1. Ca2Ta2O7 [C2/m]: r2SCAN+D3(BJ) calculated band gap 5.15 eV